Computed values

Calculations on a pair made of a Zn self-interstitial and a substitutional N impurity at the O site in OZn (charge +2, spin 1/2, about C1 symmetry, nucleus: Zn with 3 O at 1.85 to 2.20 Å, 1 N at 1.97 Å and 2 Zn at 2.48 to 2.67 Å, 1.97 Å from the atom with the most spin) with r2SCAN on HSE06 geometries (remark: the isotropic part lacks core polarization) yield an isotropic part of the zinc-67 hyperfine coupling of -21.0 MHz and a ⁶⁷Zn dipolar hyperfine coupling T (A∥ = a_iso + 2T) of -1.99 MHz.
Calculations on Al on Ga's site next to Zn on Ga's site in InGaZnO4 (P2/m) (Ga and Zn ordered in rows, charge 0, spin 1/2, about Cs symmetry, nucleus: Zn with 4 O at 1.94 to 1.99 Å, part of the defect, 2.54 Å from the atom with the most spin) with HSE06 (remark: the isotropic part lacks core polarization) yield an isotropic part of the zinc-67 hyperfine coupling of -18.3 MHz and a ⁶⁷Zn dipolar hyperfine coupling T (A∥ = a_iso + 2T) of 1.80 MHz.